First-principles data

m-zirconium oxide, native O interstitial, charge +1, spin 1/2, about C1 symmetry, nucleus: O with 3 Zr at 2.07 to 2.15 Å and 1 O at 2.24 Å, 2.24 Å from the atom with the most spin / r2SCAN on HSE06 geometries (remark: this charge is never the stable one) / ¹⁷O NQCC -1.99 MHz / N↑ − N↓ in the atom's Voronoi cell 0.180 electrons
α-Al2O3 (space group R-3c), Ge on Al's site next to interstitial H, charge +1, spin 1/2, about C1 symmetry, nucleus: O with 3 Al at 1.85 to 1.99 Å and 1 Ge at 1.93 Å, 1.93 Å from the atom with the most spin / r2SCAN on HSE06 geometries (remark: this charge is never the stable one; the sign means little, as η is near 1) / ¹⁷O NQCC -2.70 MHz
Si2N2O (space group Cmc21), vacancy of N, charge 0, spin 1/2, about C1 symmetry, nucleus: O with 2 Si at 1.63 to 1.64 Å, 3.88 Å from the atom with the most spin / r2SCAN on HSE06 geometries (remark: a lower, rearranged state exists; the state is in doubt) / ¹⁷O NQCC -5.35 MHz / N↑ − N↓ in the atom's Voronoi cell 0.015 electrons
monoclinic indium gallium zinc oxide (InGaZnO₄) (space group P2/m, no. 10), Zn vacancy defect, Ga and Zn ordered in rows, charge -1, spin 1/2, about Cs symmetry, nucleus: O with 1 Zn at 2.02 Å and 3 In at 2.15 to 2.19 Å, 2.71 Å from the atom with the most spin / HSE06 (remark: this charge is never the stable one; the sign means little, as η is near 1) / ¹⁷O NQCC 1.08 MHz / η_EFG 0.92
alpha-quartz SiO2 (space group P3221), Al on Si's site next to C on Si's site, charge +1, spin 1, about C1 symmetry, nucleus: O with 1 Si at 1.61 Å and 1 Al at 1.69 Å, 3.37 Å from the atom with the most spin / r2SCAN on HSE06 geometries / ¹⁷O NQCC -2.94 MHz / N↑ − N↓ in the atom's Voronoi cell 0.130 electrons
zinc monoxide (ZnO), Zn vacancy defect next to N replacing O, charge -2, spin 1/2, about Cs symmetry, nucleus: O with 4 Zn at 1.95 to 1.99 Å, 3.26 Å from the atom with the most spin, mean of 2 alike / r2SCAN on HSE06 geometries / ¹⁷O NQCC 0.52 MHz / N↑ − N↓ in the atom's Voronoi cell -0.002 electrons
rutile titanium(IV) oxide, Fe replacing Ti, charge -2, spin 2, about D2h symmetry, nucleus: O with 2 Ti at 1.86 Å and 1 Fe at 2.10 Å, 2.1 Å from the atom with the most spin, mean of 4 alike / r2SCAN on HSE06 geometries / ¹⁷O NQCC 1.11 MHz / N↑ − N↓ in the atom's Voronoi cell 0.044 electrons
monoclinic hafnium dioxide (space group P2₁/c, no. 14), N replacing O, charge +2, spin 1/2, on the O site with 3 Hf at a mean 2.08 Å, about C1 symmetry, nucleus: O with 3 Hf at 2.06 to 2.15 Å, 2.6 Å from the atom with the most spin / r2SCAN on HSE06 geometries (remark: the sign means little, as η is near 1) / ¹⁷O NQCC 0.64 MHz
monoclinic ordered Hf₀.₅Zr₀.₅O₂ (space group Pc, no. 7), Ti replacing Hf, polar orthorhombic phase, Hf and Zr in alternate (001) planes, charge +2, spin 1, about C1 symmetry, nucleus: O with 1 Ti at 2.08 Å, 1 Hf at 2.14 Å, 1 O at 2.24 Å and 1 Zr at 2.34 Å, 2.59 Å from the atom with the most spin / r2SCAN on HSE06 geometries (remark: a lower, rearranged state exists) / ¹⁷O NQCC -6.10 MHz / N↑ − N↓ in the atom's Voronoi cell 0.519 electrons
tetragonal hafnium(IV) silicate (HfSiO₄) (space group I4₁/amd, no. 141), Ge replacing Hf, charge -1, spin 1/2, about C2v symmetry, nucleus: O with 1 Si at 1.62 Å, 1 Ge at 2.17 Å and 1 Hf at 2.18 Å, 2.17 Å from the atom with the most spin, mean of 2 alike / r2SCAN on HSE06 geometries (remark: this charge is never the stable one) / ¹⁷O NQCC 3.37 MHz / N↑ − N↓ in the atom's Voronoi cell 0.083 electrons